DFT results

Q: What does LDA give for the (0 1 0) surface plane of Sr3SiCl2 [Immm] (13.2 Å film)?
A: The electron affinity is 2.04 eV.